Within HSE06 on r2SCAN geometries, an O atom (bonded to 2 Ga and 2 Zn at 1.85 to 2.14 Å) in amorphous Ga-Zn oxide (Ga:Zn = 1:1) (defect-free, quenched sample 4) (remark: such values missed their lab check; a learned potential made the glass) is found to have an electric quadrupole coupling constant C_Q of the O-17 nucleus of 3.27 MHz.
An O atom (bonded to 3 Ga; 3.64 Å from the defect) at an O vacancy holding one H (charge +1; as H on metal; the missing O was bonded to 3 Ga; nearest metals Ga at 1.9 Å, Ga at 2.2 Å, Ga at 2.6 Å, Ga at 2.7 Å and Ga at 2.9 Å) in Ga₂O₃ (amorphous) was studied in HSE06 on r2SCAN geometries (remark: such values missed their lab check; a learned potential made the glass), where its electric quadrupole coupling constant C_Q of the O-17 nucleus equals 5.00 MHz.
Within HSE06 on r2SCAN geometries, an O atom (bonded to 3 In and 1 Zn; 3.87 Å from the defect) at interstitial H (charge -1; as H on metal; nearest metals In at 1.8 Å, In at 3.1 Å, In at 3.4 Å, In at 3.5 Å and In at 3.5 Å) in amorphous indium gallium zinc oxide with an atomic ratio of In:Ga:Zn = 4:1:1 (remark: such values missed their lab check; a learned potential made the glass; usually not the lowest form at this charge; the sign means little, as η is near 1) is found to have an electric quadrupole coupling constant C_Q of the O-17 nucleus of -1.95 MHz.
An O atom (bonded to 3 In and 1 Ga; 2.88 Å from the defect) at interstitial H (charge +1; as a hydroxyl; nearest metals Ga at 2.4 Å, In at 2.6 Å, In at 2.7 Å, In at 2.8 Å and In at 3.1 Å) in amorphous oxide of In and Ga in the atomic ratio 3:1 was studied in LAK on r2SCAN geometries (remark: such values missed their lab check; a learned potential made the glass; the sign means little, as η is near 1), where its electric quadrupole coupling constant C_Q of the O-17 nucleus equals -2.29 MHz.
An O atom (bonded to 1 In, 2 Ga and 1 Zn; to 1 In, 1 Ga and 1 Zn without the defect; 3.24 Å from the defect) at interstitial H (charge -1; as a hydroxyl; nearest metals Ga at 2.5 Å, Zn at 2.5 Å, Zn at 2.6 Å, Ga at 2.7 Å and In at 2.9 Å) in amorphous In-Ga-Zn oxide (In:Ga:Zn = 1:3:2) was studied in LAK on r2SCAN geometries (remark: such values missed their lab check; a learned potential made the glass; metals trap two of the electrons, and in HSE06 such forms are almost never as stable as charge +1; includes a lasting rearrangement of the glass; the sign means little, as η is near 1), where its electric quadrupole coupling constant C_Q of the O-17 nucleus equals -1.62 MHz.
An O atom (bonded to 3 Ga; 3.11 Å from the defect) at an O vacancy (charge 0; the missing O was bonded to 3 Ga; nearest metals Ga at 1.5 Å, Ga at 1.6 Å, Ga at 2.6 Å, Ga at 3.5 Å and Zn at 3.5 Å) in amorphous indium gallium zinc oxide with an atomic ratio of In:Ga:Zn = 1:4:1 was studied in r2SCAN meta-GGA (remark: such values missed their lab check; a learned potential made the glass; the sign means little, as η is near 1), where its electric quadrupole coupling constant C_Q of the O-17 nucleus equals 3.82 MHz and its EFG asymmetry parameter η equals 0.94.
An O atom (bonded to 4 In; 3.40 Å from the defect) at an O vacancy (charge +2; the missing O was bonded to 4 In; nearest metals In at 2.2 Å, In at 2.6 Å, In at 2.7 Å, In at 2.8 Å and In at 3.6 Å) in In₂O₃ (amorphous) was studied in HSE06 on r2SCAN geometries (remark: such values missed their lab check; a learned potential made the glass; includes a lasting rearrangement of the glass), where its electric quadrupole coupling constant C_Q of the O-17 nucleus equals -2.27 MHz.
Within HSE06 on r2SCAN geometries, an O atom (bonded to 3 In and 1 Ga at 1.86 to 2.65 Å) in amorphous indium gallium zinc oxide with an atomic ratio of In:Ga:Zn = 3:1:1 (pristine structure from quench run 6) (remark: such values missed their lab check; a learned potential made the glass; the sign means little, as η is near 1) is found to have an electric quadrupole coupling constant C_Q of the O-17 nucleus of 2.37 MHz.
An O atom (bonded to 1 In and 2 Ga at 1.86 to 2.10 Å) in amorphous oxide of In and Ga in the atomic ratio 1:2 (pristine structure from quench run 7) was studied in r2SCAN meta-GGA (remark: such values missed their lab check; a learned potential made the glass), where its electric quadrupole coupling constant C_Q of the O-17 nucleus equals 4.61 MHz and its EFG asymmetry parameter η equals 0.24.
An O atom (bonded to 3 In, 1 Ga and 1 Zn; 2.83 Å from the defect) at an O vacancy (charge +2; the missing O was bonded to 1 In, 1 Ga and 1 Zn; nearest metals In at 2.2 Å, Ga at 2.5 Å, Zn at 2.7 Å, Zn at 2.7 Å and In at 3.5 Å) in amorphous indium gallium zinc oxide with an atomic ratio of In:Ga:Zn = 3:2:1 was studied in LAK on r2SCAN geometries (remark: such values missed their lab check; a learned potential made the glass), where its electric quadrupole coupling constant C_Q of the O-17 nucleus equals -3.97 MHz.
An O atom (bonded to 2 In and 2 Zn; to 1 In and 3 Zn without the defect; 2.46 Å from the defect) at an O vacancy holding one H (charge +1; as H on metal; the missing O was bonded to 1 In and 3 Zn; nearest metals Zn at 1.9 Å, Zn at 1.9 Å, In at 2.4 Å, Zn at 2.8 Å and In at 3.0 Å) in amorphous oxide of In and Zn in the atomic ratio 1:2 was studied in LAK on r2SCAN geometries (remark: such values missed their lab check; a learned potential made the glass; includes a lasting rearrangement of the glass), where its electric quadrupole coupling constant C_Q of the O-17 nucleus equals -1.13 MHz.
An O atom (bonded to 2 In and 2 Zn at 2.03 to 2.25 Å) (the higher in coupling of 2 such) in amorphous oxide of In and Zn in the atomic ratio 5:1 (pristine structure from quench run 5) was studied in r2SCAN meta-GGA (remark: such values missed their lab check; a learned potential made the glass), where its electric quadrupole coupling constant C_Q of the O-17 nucleus equals 3.42 MHz and its EFG asymmetry parameter η equals 0.51.